DFT results

[GFN1-xTB (tight binding)] 36H-SiC [P3m1], +4.5% shear strain between [0001] and [11-20]: mean electron mass = 0.75 m_e; vs measured: unstrained SiC (alpha, wurtzite, P63mc): electron mass 0.6 m_e (300 K)
[r2SCAN] NbTaRb2O6 [Imm2, #44], strained +1.12% in shear between [010] and [100]: mean electron mass = 0.56 m_e
[LDA] C8H2Cl4O4 [C2/m] (remark: doubtful): mean electron mass = 2.31 m_e
[r2SCAN] YSrBaSbO6 [I-4, #82]: mean electron mass = 0.43 m_e
[PBEsol] Cs2KSnOF5 [I4mm]: mean electron mass = 0.55 m_e
[SCAN+rVV10] In2PAs [R-3m, #166]: mean electron mass = 0.05 m_e
[HSE06] AlTlMgTe4 [I-4, #82]: mean electron mass = 0.35 m_e
[GLLB-SC] Tl2PdF3Br [Amm2], +2.25% shear strain between [001] and [100] (remark: doubtful: the differences between the cells may be largely numerical noise or rounding): mean electron mass = 1.67 m_e
[r2SCAN+D3(BJ)-ATM] LiH4PCO3 [P21/c, #14], +1.2% axial strain in the [010] direction (remark: doubtful: the cell may not be fully relaxed): mean electron mass = 0.61 m_e
[r2SCAN+D3(BJ)] C10H15N3S8 [P1] (remark: doubtful): mean electron mass = 3.04 m_e
[LAK] Sb2SeS2, sheet: mean electron mass = 0.25 m_e
[TM] cubic perovskite ZrBaO3, (110) in-plane biaxial strain of -3%: mean electron mass = 0.48 m_e